Computed values

tetragonal CoNiCu (P4/nmm, No. 129) / DFT (r2SCAN) / 3d-projected local density of states at the Fermi level per eV per cobalt atom 0.72 / 3d-projected local density of states at the Fermi level per eV per nickel atom 0.72 / 3d-projected local density of states at the Fermi level per eV per copper atom 0.15
monoclinic BaIn2(P2O7)2 (C2/c, No. 15) / DFT (r2SCAN) / average electron effective mass 0.52 m_e
tetragonal Cu2AlGeS4 (I-42m, No. 121) / DFT (r2SCAN) / Vzz at the S nucleus 7.47 ×10²¹ V/m² / η of the EFG at S 0.58 / magnitude of CQ(S) 12.5 MHz / highest S NQR frequency 6.62 MHz
tetragonal Ta3W2Ru (P4/mmm, No. 123) / DFT (r2SCAN) / Ta 5d orbital occupancy per atom 3.9 / tantalum 5d band centre (filled states only, Fermi level at zero) -2.74 eV / W 5d orbital occupancy per atom 5.0 / tungsten 5d band centre (filled states only, Fermi level at zero) -2.36 eV / Ru 4d orbital occupancy per atom 7.3 / ruthenium 4d band centre (filled states only, Fermi level at zero) -3.29 eV
monoclinic NiRh (C2/m, No. 12) / DFT (r2SCAN) / Vzz at the Ni nucleus -1.49 ×10²¹ V/m² / η of the EFG at Ni 0.15 / magnitude of CQ(Ni) 5.85 MHz / highest Ni NQR frequency 2.94 MHz / Vzz at the Rh nucleus -0.94 ×10²¹ V/m² / η of the EFG at Rh 0.52
triclinic SrZnSn(PO4)2 (P-1, No. 2) / DFT (r2SCAN) / effective electron mass at 5° to the a direction 0.88 m_e / electron effective mass m* along a direction tilted 12° from the reciprocal axis b* 11 m_e / electron effective mass along a direction 19° from [001] 29 m_e
cubic Mo6ZnSi (Pm-3, No. 200) / DFT (r2SCAN) / Re(ε) at 633 nm 6.1 / ε″(633 nm) 32
Sc8Ge3AsTe4 (R-3m) / DFT (r2SCAN) / CIE 1976 lightness 69 / color coordinate a* 5 / CIELAB yellow-blue coordinate b* 1 / CIELAB chroma C* 5
MoPd2Au (R3m) / DFT (r2SCAN) (remark: metallic, and in good metals electrons carry most of the heat) / bulk/shear modulus ratio 7.65 / longitudinal speed of sound 4.08 km/s / sound velocity vT (shear mode) 1.36 km/s / Debye-averaged speed of sound 1.55 km/s / Debye characteristic temperature 184 K / minimum lattice contribution to the thermal conductivity 0.60 W/(m K)
Rb2BaZn3F12 (R-3m) / DFT (r2SCAN) / F 2p orbital occupancy per atom 5.7 / fluorine 2p band centre (filled states only, Fermi level at zero) -2.15 eV
cubic HfZrRuIr (F-43m, No. 216) / DFT (r2SCAN) / abs(m_spin) on Ru (SOC) 0.57 μB / abs(m_spin) on Ir (SOC) 0.29 μB / net spin magnetisation including spin-orbit coupling 0.67 μB per formula unit
Ca2YZn3 (Cmmm) / DFT (r2SCAN) / E_f -0.29 eV per atom
MgPd6Zn5 (Cmmm) / DFT (r2SCAN) / R at λ = 450 nm 48 % / R at λ = 550 nm 57 % / R at λ = 633 nm 63 % / R at λ = 650 nm 65 %
triclinic Mn2FeWO6 (P1, No. 1) / r²SCAN+U / largest on-site spin moment (sphere-integrated) 4.17 μB
cubic TlCl (thallous chloride) (Pm-3m, No. 221) / r²SCAN+rVV10 / calculated energy gap 2.36 eV [expt.: band gap 3.2 eV (cubic)]
orthorhombic Ba3Ag3Al8 (Immm, No. 71) / DFT (r2SCAN) / E_f -0.22 eV per atom
tetragonal KAg2PS4 (I-42m, No. 121) / r²SCAN+SOC / valence-band spin splitting Δv 0.00 meV / conduction-band spin splitting Δc 0.00 meV
Sr2CdP2 (Cmc21) / r²SCAN+rVV10 / calculated minimum direct band gap 1.31 eV
LaNi9In2 (P4/mbm) / DFT (r2SCAN) / E_f -0.20 eV per atom
orthorhombic ordered K0.4Li0.6F (Amm2, No. 38) / hybrid DFT (HSE06) / calculated energy gap 8.62 eV
orthorhombic PtAu5 (Cmmm, No. 65) / DFT (r2SCAN) / ρ × λ (worst axis) 12.7 ×10⁻¹⁶ Ω m²
tetragonal GdCo4B4 (P42/nmc, No. 137) / DFT (r2SCAN) / density of electronic states at εF 0.29 per eV per atom
monoclinic Ba2NiPoO6 (C2/m, No. 12) / r²SCAN+U shifted to the HSE06 gap / calculated excess of the optical onset over the energy gap 0.34 eV / lowest photon energy with direct absorption coefficient α_dir ≥ 10 μm⁻¹ 2.92 eV / optical absorption coefficient for vertical transitions at a wavelength of 589 nm 0.00 per μm / maximum theoretical PV efficiency for a 0.5-micrometer-thick absorber (direct absorption only) 11.7 %
hexagonal CaLaPt8B2 (P6/mmm, No. 191) / DFT (r2SCAN) / 3d-projected local density of states at the Fermi level per eV per calcium atom 0.12 / 5d-projected local density of states at the Fermi level per eV per lanthanum atom 0.23 / 4f-projected local density of states at the Fermi level per eV per lanthanum atom 0.028 / 5d-projected local density of states at the Fermi level per eV per platinum atom 0.32 / 2p-projected local density of states at the Fermi level per eV per boron atom 0.18